r²SCAN predicts that In8P3NAs4 (space group #160) (remark: doubtful: it includes the strain energy of another functional's geometry) has a ΔH_mix relative to In2PAs (R3m) and In2NAs (R3m) of 17.54 meV per atom.